We ran B3LYP on In₃Al₂ScN₆ (No. 10) (remark: doubtful: it includes the strain energy of another functional's geometry) and found that its excess enthalpy over a mechanical mixture of P2/m ScInN₂ and P2/m AlInN₂ is 47.74 meV atom⁻¹.